DFT results

Sc5HfN4 in C2/m by DFT-PBEsol → density of states within about 0.2 eV of the Fermi level 0.386 states/eV per atom
Hf4Pd in I4/mmm, (110) surface, 6.8 Å film by DFT-PBEsol → density of states within about 0.2 eV of the Fermi level 1.216 states/eV per atom
WCu4Al3, (110) film, about 8 Å thick, with Ir for the outermost Al by DFT-HSE06 → density of states within about 0.2 eV of the Fermi level 0.414 states/eV per atom
PtAg3(311) slab in Pm-3m, 6.0 Å film by optB88-vdW → density of states within about 0.2 eV of the Fermi level 0.298 states/eV per atom
LaYPdCu in F-43m by HSEsol+SOC → density of states within about 0.2 eV of the Fermi level 0.622 states/eV per atom
MgY3N(10-10) slab in R-3c, 5.9 Å film by DFT-HSE06 → density of states within about 0.2 eV of the Fermi level 0.667 states/eV per atom
Ag3GaAl2 in Pmmn, (010) surface, 13.1 Å film by DFT-PBEsol → density of states within about 0.2 eV of the Fermi level 0.244 states/eV per atom
InSn2Se4(110) slab in I-42d, 10.4 Å film by DFT-PBEsol → density of states within about 0.2 eV of the Fermi level 0.380 states/eV per atom
Ir8Rh, (100)-oriented slab, about 8 Å thick ({110} on the underlying cubic axes), with Ni for the outermost Ir by DFT-HSE06 → density of states within about 0.2 eV of the Fermi level 0.599 states/eV per atom, spin polarisation near the Fermi level 2.90 %, largest spin moment on one atom 1.333 μB
ZrTaRu in I4mm by DFT-r2SCAN → density of states within about 0.2 eV of the Fermi level 0.365 states/eV per atom, mean Fermi velocity 6.017 10⁵ m/s
BaLa2Co(11-20) slab in P-3m1, 8.1 Å film by DFT-HSE06 → density of states within about 0.2 eV of the Fermi level 0.878 states/eV per atom
YAu4Zn3(10-10) slab in R-3m, 6.4 Å film by N12 → density of states within about 0.2 eV of the Fermi level 0.414 states/eV per atom
Cu6Zn5Al(010) slab in Cmmm, 18.9 Å film by DFT-PBEsol → density of states within about 0.2 eV of the Fermi level 0.272 states/eV per atom
MgLaSc2Pd4(11-20) slab in R-3m, 9.1 Å film by DFT-PBEsol → density of states within about 0.2 eV of the Fermi level 0.673 states/eV per atom
Hf2Al in I4/mcm, (100) surface, 13.5 Å film by DFT-PBEsol → density of states within about 0.2 eV of the Fermi level 1.000 states/eV per atom
Ba3Pd7In2, (100)-oriented slab, about 14 Å thick (on the ordered crystal's own axes), with Mg for the outermost In by DFT-HSE06 (remark: doubtful: a label or description may not fit the structure that was computed) → density of states within about 0.2 eV of the Fermi level 0.317 states/eV per atom